[optB88-vdW//rev-vdW-DF2] CH3N(CH2)CH3/Rh(111) adsorption system (remark: the same calculation in rev-vdW-DF2 missed its lab check): formation energy (against CH4(g), NH3(g) and H2(g)) = 1.60 eV
[RPBE//rev-vdW-DF2] BF2 adsorbed on Mo(110) (remark: the same calculation in rev-vdW-DF2 missed its lab check): formation energy (against HF(g), BH3(g) and H2(g)) = -2.75 eV
[optB88-vdW//rev-vdW-DF2] CH3C(CH)C(CH2)CH3/Ru(0001) adsorption system (remark: the same calculation in rev-vdW-DF2 missed its lab check): formation energy (against CH4(g) and H2(g)) = 3.65 eV
[HSE06 (relaxed in HSE06)] O_i in amorphous InGaZnO4 with a low mass density of 5.24 g/cm³, at a site where it rests at charge 0 as a peroxide ion, with O bonded to Ga at 1.93 Å, Zn at 2.25 Å, In at 2.48 Å, and O bonded to Zn at 2.11 Å, In at 2.15 Å, Zn at 2.38 Å, Fermi level at the conduction band minimum, against ½O2 (remark: a learned potential made the glass; not checked against measurements, and a related check on crystals missed; one site in one model; a lower form of another sort isn't counted): formation energy (charge -1) = -0.14 eV
[r2SCAN+rVV10//rev-vdW-DF2] CCO/Ir(211) adsorption system (remark: the same calculation in rev-vdW-DF2 missed its lab check): formation energy (against CH4(g), H2O(g) and H2(g)) = 2.87 eV
[RPBE//rev-vdW-DF2] SiCl on Ni/Si-terminated NiSi(111) in the presence of preadsorbed chlorine (3.5 × 10¹⁴ atoms/cm²), lateral cell area: 1.16 nm² (remark: the same calculation in rev-vdW-DF2 missed its lab check on clean surfaces): formation energy (against SiH4(g), HCl(g) and H2(g)) = -0.98 eV, change in adsorption energy from the clean surface (positive if weaker) = 0.42 eV